DFT results

Within r²SCAN on HSE06 geometries, a missing O atom in cubic yttrium oxide (Ia-3) (charge +1, spin 1/2, about C1 symmetry, nucleus: Y with 5 O at 2.16 to 2.29 Å, 3.71 Å from the atom with the most spin) is found to have a N↑ − N↓ in the atom's Voronoi cell of 0.124 electrons.
Within HSE06, antisite Ga on the As sublattice in zinc-blende gallium arsenide (F-43m) (charge +1, spin 3/2, about Td symmetry, nucleus: Ga with 4 As at 2.45 to 2.46 Å, 4.72 Å from the atom with the most spin, mean of 12 alike) (remark: the ground state is unsure) is found to have a N↑ − N↓ in the atom's Voronoi cell of -0.002 electrons, a s-projected spin magnetization within the atom's PAW sphere of -0.001 electrons, a spin-up minus spin-down p occupation in the atom's PAW sphere of -0.003 electrons and a d-orbital spin population in the atom's PAW sphere of 0.001 electrons.